compound & system & theory & remark & result \\
\hline
the gas-phase reaction ZnMe2 + NH3 → ZnMe(NH2) + CH4 & - & ωB97M-V//PBE0-D3(BJ) & not checked against measurements & ΔH(298 K) of reaction -35.7 kJ mol⁻¹; reaction Gibbs free energy at 298 K and 1 bar -36 kJ mol⁻¹; reaction Gibbs free energy at 500 K and 1 bar -37 kJ mol⁻¹; reaction Gibbs free energy at 700 K and 1 bar -37 kJ mol⁻¹ \\
formation of MoO(CH$_3$O)(OH)F$_2$ from MoO$_2$F$_2$ and CH$_3$OH via gas-phase addition & - & r2SCAN-D4//ωB97X-D3(BJ) & not checked against measurements & molar reaction enthalpy Δ$_r$H at T = 298 K -63.1 kJ mol⁻¹ \\
gas-phase reaction Al(CH3)3 + SiH(NH2)3 → AlH(CH3)2 + Si(CH3)(NH2)3 & second reactant: a molecular model of a hydride on nitride; surface modeled: silicon nitride & ωB97M-V//ωB97X-D3(BJ) & not checked against measurements; the pair has a much lower bound form, so the molecule may stay on the site instead & molar reaction enthalpy Δ$_r$H at T = 298 K -5.0 kJ mol⁻¹; ΔG$_{rxn}$ (100 °C, 1 bar) -5.7 kJ mol⁻¹; ΔG$_{rxn}$ (200 °C, 1 bar) -6.3 kJ mol⁻¹; ΔG$_{rxn}$ (300 °C, 1 bar) -7.0 kJ mol⁻¹; ΔG$_{rxn}$ (400 °C, 1 bar) -7.8 kJ mol⁻¹ \\
gas-phase reaction Ge(NHMe)4 → GeH(NHMe)3 + HN=CH2 & - & ωB97M-V//PBE0-D3(BJ) & not checked against measurements & ΔH(298 K) of reaction 128.2 kJ mol⁻¹; reaction Gibbs free energy at 298 K and 1 bar 79 kJ mol⁻¹; reaction Gibbs free energy at 500 K and 1 bar 44 kJ mol⁻¹; reaction Gibbs free energy at 700 K and 1 bar 10 kJ mol⁻¹ \\